Simulation summary

magnesium oxide MgO (space group Fm-3m, No. 225), S replacing O, charge +1, spin 1/2, about D2h symmetry, nucleus: Mg with 6 O at 2.07 to 2.18 Å, 4.73 Å from the atom with the most spin, mean of 4 alike by PBEsol on HSE06 geometries => ²⁵Mg NQCC 1.81 MHz, spin-up minus spin-down electron count in the atom's Voronoi cell 0.001 electrons